SbSBr [Pnma] was studied in r2SCAN+D4 with independent particles and HSE06's gap, where its spread of the onset of absorption between polarisations equals 0.24 eV. CrP$_4$ [C2/c] was studied in PBEsol, where its density equals 4.04 g/cm³ and its states at Fermi level equals 0.13 per eV per atom.